crystal & symmetry & theory & result \\
\hline
intermetallic Y₂Rh₅InAl₂ & #127 & r2SCAN meta-GGA & ⟨V_Bader⟩(Y) 14.4 Å^3; ⟨V_Bader⟩(Rh) 22.5 Å^3; ⟨V_Bader⟩(In) 17.2 Å^3; ⟨V_Bader⟩(Al) 5.9 Å^3 \\
Ba2CuS3 & Immm & r²SCAN+rVV10 & ⟨V_Bader⟩(Ba) 26.6 Å^3; ⟨V_Bader⟩(Cu) 16.6 Å^3; ⟨V_Bader⟩(S) 29.7 Å^3 \\
barium plutonium tantalum oxide Ba₂PuTaO₆ & #12 & r²SCAN+U & ⟨V_Bader⟩(Ba) 23.3 Å^3; ⟨V_Bader⟩(Pu) 17.4 Å^3; ⟨V_Bader⟩(Ta) 9.0 Å^3; ⟨V_Bader⟩(O) 14.1 Å^3 \\
Ti₂AuN MAX phase & - & r2SCAN meta-GGA & ⟨V_Bader⟩(Ti) 9.4 Å^3; ⟨V_Bader⟩(Au) 23.2 Å^3; ⟨V_Bader⟩(N) 11.4 Å^3 \\
orthorhombic Ag₂Se & - & r2SCAN meta-GGA & ⟨V_Bader⟩(Ag) 18.6 Å^3; ⟨V_Bader⟩(Se) 23.2 Å^3 \\
ZnCl₂·3H₂O & #2 & r²SCAN+rVV10 & ⟨V_Bader⟩(Zn) 10.5 Å^3; ⟨V_Bader⟩(O) 17.8 Å^3; ⟨V_Bader⟩(H) 2.2 Å^3; ⟨V_Bader⟩(Cl) 31.3 Å^3 \\
Ag₃TeS & #148 & r2SCAN meta-GGA & ⟨V_Bader⟩(Ag) 19.3 Å^3; ⟨V_Bader⟩(Te) 30.6 Å^3; ⟨V_Bader⟩(S) 20.5 Å^3 \\
cesium ytterbium telluride CsYbTe₄ & #125 & r²SCAN+rVV10 & ⟨V_Bader⟩(Cs) 40.7 Å^3; ⟨V_Bader⟩(Yb) 16.9 Å^3; ⟨V_Bader⟩(Te) 39.8 Å^3 \\